Computed values

At the DFT-r2SCAN level, rhombohedral lutetium hydroxide [R-3] shows a computed band gap E_g of 5.14 eV.